Calculated properties

Fe on Ga's site next to Li on Ga's site in wurtzite GaN [P63mc] (charge -1, spin 3, about Cs symmetry, nucleus: N with 3 Ga at 1.94 to 1.95 Å, 3.31 Å from the atom with the most spin) was studied in r²SCAN on HSE06 geometries (remark: a state with opposed spins is lower; not HSE06's ground state; in a test radical the isotropic part was over 25% off the all-electron value), where its isotropic part of the nitrogen-14 hyperfine tensor equals 8.29 MHz and its ¹⁴N dipolar HFCC A_dip (A∥ = A_iso + 2A_dip) equals 5.58 MHz.
Within DD-PBE0 on HSE06 geometries, Sc on Al's site next to a vacancy of N in wurtzite AlN [P63mc] (charge -2, spin 1/2, about C1 symmetry, nucleus: N with 4 Al at 1.85 to 1.98 Å, 3.55 Å from the atom with the most spin) is found to have an isotropic part of the nitrogen-14 hyperfine tensor of 22.9 MHz, a ¹⁴N dipolar HFCC A_dip (A∥ = A_iso + 2A_dip) of 2.09 MHz, a ¹⁴N nuclear quadrupole coupling constant of -0.28 MHz and a net unpaired spin inside the atomic Voronoi polyhedron of 0.049 electrons.
Within DD-PBE0 on HSE06 geometries, Be_B in hexagonal BN (at the measured lattice, charge 0, spin 1/2, about C2v symmetry, nucleus: N with 3 B at 1.44 to 1.45 Å, 4.24 Å from the atom with the most spin) is found to have an isotropic part of the nitrogen-14 hyperfine tensor of 1.86 MHz, a ¹⁴N dipolar HFCC A_dip (A∥ = A_iso + 2A_dip) of 2.18 MHz, a ¹⁴N nuclear quadrupole coupling constant of 0.24 MHz and a net unpaired spin inside the atomic Voronoi polyhedron of 0.041 electrons.
The P_Si–B_Si complex in sinoite (Si2N2O) (charge +1, spin 1/2, about C1 symmetry, nucleus: N with 3 Si at 1.70 to 1.75 Å, 2.74 Å from the atom with the most spin) was studied in PBEsol on HSE06 geometries (remark: not fully relaxed), where its isotropic part of the nitrogen-14 hyperfine tensor equals 3.58 MHz, its ¹⁴N dipolar HFCC A_dip (A∥ = A_iso + 2A_dip) equals 2.93 MHz, its ¹⁴N nuclear quadrupole coupling constant equals -1.75 MHz and its net unpaired spin inside the atomic Voronoi polyhedron equals 0.057 electrons.
C on Si's site next to Ti on Si's site in beta-Si3N4 [P63/m] (charge +1, spin 1/2, about C1 symmetry, nucleus: N with 3 Si at 1.74 to 1.75 Å, 2.81 Å from the atom with the most spin) was studied in HSE06 hybrid DFT, where its isotropic part of the nitrogen-14 hyperfine tensor equals 5.55 MHz, its ¹⁴N dipolar HFCC A_dip (A∥ = A_iso + 2A_dip) equals 3.43 MHz, its ¹⁴N nuclear quadrupole coupling constant equals -1.92 MHz, its EFG asymmetry (Vxx − Vyy)/Vzz equals 0.20, its net unpaired spin inside the atomic Voronoi polyhedron equals 0.058 electrons and its s contribution to the site's PAW-sphere spin magnetisation equals 0.003 electrons.
Within DD-PBE0 on HSE06 geometries, the Nb_Hf–N_O complex in monoclinic HfO2 (charge -1, spin 1/2, on the O site with 4 Hf at a mean 2.20 Å, about C1 symmetry, nucleus: N with 1 Nb at 2.12 Å and 3 Hf at 2.12 to 2.17 Å, part of the defect, 2.12 Å from the atom with the most spin) is found to have an isotropic part of the nitrogen-14 hyperfine tensor of -1.94 MHz, a ¹⁴N dipolar HFCC A_dip (A∥ = A_iso + 2A_dip) of 1.35 MHz, a ¹⁴N nuclear quadrupole coupling constant of -0.82 MHz and a net unpaired spin inside the atomic Voronoi polyhedron of 0.019 electrons.